Calculated properties

Crystal & Space group & System & Functional & WF [eV] \\
\hline
Pd4Au3Sn & I4/mmm & (100) surface, 10.4 Å film & rev-vdW-DF2 & 5.09 \\